Calculated properties

Cu4Pd (010) (C2/m), 5.5 Å thick layer / mBEEF (remark: doubtful) / DOS within ~0.2 eV of EF: 0.399 states/eV per atom
InZnY2, (110) thin film, thickness ≈ 8 Å, Al substituted for the outermost In / DFT (PBEsol) / DOS within ~0.2 eV of EF: 0.862 states/eV per atom
Sr2RuRhGe2 (P-4m2), neutral Sr vacancy, 24-atom cell / HSE06 hybrid DFT / DOS within ~0.4 eV of EF: 0.355 states/eV per atom
Cr2Te2BrI, substitutional Ti impurity at the Cr site (next to 2 Br and 4 Te) in a sheet, 1 out of 12 / HSE06 hybrid DFT / DOS within ~0.4 eV of EF: 0.101 states/eV per atom / spin polarization near EF: 67.83 % / total spin magnetic moment of the cell: 34.21 Bohr magnetons / maximum spin magnetic moment on a single atom: 3.351 Bohr magnetons
W2S3Te (Cm), 2D sheet, 3L / r²SCAN+D3(BJ) / energy of cleavage: 0.6 J m-2
KZrTe2 (R3m), (11-20) surface, 6.1 Å film / HSE06 hybrid DFT / computed band gap: 0.0 eV
wurtzite cadmium monosulfide (P6_3mc), substitutional Re impurity at the Cd site, 1 out of 18 / DFT-LDA (remark: doubtful: it includes the strain energy of another functional's geometry) / substitutional energy: 4.2 eV
V2HfSrO8 (P-1), neutral missing vanadium atom, 36 atoms/cell / HSE06 hybrid DFT / computed maximum gap around the Fermi energy: 3.004 eV / computed HOMO-LUMO energy gap ΔEHL: 3.004 eV / total spin magnetic moment of the cell: 1 Bohr magnetons / maximum spin magnetic moment on a single atom: 0.331 Bohr magnetons
Ni2FeNb (100) (I4/mmm), 7.2 Å thick layer / DFT (PBEsol) / average nearest-neighbor distance: 2.445 Å / slab thickness d between the centres of the outermost atoms: 5.480 Å / shortest nearest-neighbor distance: 2.373 Å
NbTi2Si2C5 (P3m1), Sb substituting for Si (site 1 of 2), 1 in 8 / TASK / DOS within ~0.4 eV of EF: 0.317 states/eV per atom
Bi2In6Ni (10-10) (P-62m), 6.9 Å thick layer / r2SCAN meta-GGA / average nearest-neighbor distance: 2.837 Å / slab thickness d between the centres of the outermost atoms: 4.648 Å / shortest nearest-neighbor distance: 2.724 Å
Mg3Cd3S4Te2 (P3m1), Br substituting for Te (next to 3 Cd and 1 Mg), 1 in 8 / HSE06 hybrid DFT / computed maximum gap around the Fermi energy: 1.308 eV / computed HOMO-LUMO energy gap ΔEHL: 0.000 eV